cubic NaTl3Cl4 [Pm-3m, #221] was studied in r2SCAN+rVV10, where its V/N equals 30.6 Å3/atom.
RbCr3As3 [P21/m] was studied in r2SCAN+rVV10, where its maximum on-site magnetic moment equals 2.57 μ_B, its μ_0M_s equals 0.17 T, its abs(P(E_F)) equals 70 % and its E(lowest non-FM order) − E(FM) equals -149 meV per magnetic atom.
AgZnAsS4 [I-4] was studied in HSE06, where its calculated bandgap energy equals 2.72 eV.
Within HSE06, rhombohedral YPaO4 [R-3m, #166] is found to have a calculated minimum direct band gap of 4.95 eV.
rhombohedral AlCrO3 [R-3, #148] was studied in r2SCAN+U, where its total magnetic moment per atom equals 0.00 Bohr magnetons per atom.
Experimentally, HgCl (I4/mmm) has a formation enthalpy of -132.6 kJ/mol (tetragonal, 298 K). calomel (HgCl) was studied in rev-vdW-DF2, where its enthalpy of formation equals -0.64 eV/atom.
Within r2SCAN, monoclinic Mo2As3 [C2/m, #12] is found to have a mass per unit volume of 7.93 g/cm^3, a ΔE vs. competing phases of -18 meV per atom, an E_coh per atom of 4.27 eV/atom and a density of states at the Fermi level of 0.36 per eV per atom.
tetragonal Cu2BeBr4 [I-42m, #121] was studied in AFQMC on cohesion (against r2SCAN), where its cohesive energy correction ΔE_coh from AFQMC equals 0.04 eV/atom.